First-principles data

gas-phase reaction Ti(NMe2)3(SMe) → Ti(NMe2)3 + SMe | CCSD(T)//PBE0-D3(BJ) (remark: not checked against measurements) | bond dissociation enthalpy (BDE) at 298 K 343.3 kJ/mol
gas-phase reaction Ti(NMe2)(OMe)3 → Ti(OMe)3 + NMe2 | r2SCAN-D4//PBE0-D3(BJ) (remark: not checked against measurements) | bond dissociation enthalpy (BDE) at 298 K 294.3 kJ/mol
gas-phase reaction NbF5 → NbF4 + F | PBE0-D3(BJ) (remark: not checked against measurements) | bond dissociation enthalpy (BDE) at 298 K 503.9 kJ/mol | reaction entropy change at 298 K, 1 bar 151 J/(mol K)
gas-phase reaction GaH2(NEtMe) → GaH(NEtMe) + H | ωB97M-V//PBE0-D3(BJ) (remark: not checked against measurements) | bond dissociation enthalpy (BDE) at 298 K 342.9 kJ/mol | ΔG_r at 298 K and 1 bar 310 kJ/mol | ΔG_r at 500 K and 1 bar 286 kJ/mol | ΔG_r at 700 K and 1 bar 263 kJ/mol
the gas-phase reaction SiH3Cl → SiH3 + Cl | PBE0-D3(BJ) | bond dissociation enthalpy (BDE) at 298 K 444.8 kJ/mol | reaction entropy change at 298 K, 1 bar 131 J/(mol K)
gas-phase reaction CoCp(cod) → Co(cod) + Cp, cod: 1,5-cyclooctadiene | CCSD(T)//PBE0-D3(BJ) (remark: not checked against measurements; the program warned about an electronic state) | bond dissociation enthalpy (BDE) at 298 K 485.7 kJ/mol
gas-phase reaction InCl2I → InCl2 + I | r2SCAN-D4//PBE0-D3(BJ) (remark: not checked against measurements) | bond dissociation enthalpy (BDE) at 298 K 246.1 kJ/mol
gas-phase reaction ScCp3 → ScCp2 + Cp | CCSD(T)//PBE0-D3(BJ) (remark: not checked against measurements) | bond dissociation enthalpy (BDE) at 298 K 316.9 kJ/mol